Calculated properties

DFT (PBEsol) gives RbLiSnBr3Cl3 (space group P1) an energy of mixing from RbLiSnCl6 and RbLiSnBr6 in the P312 structure of 0.058 meV/atom.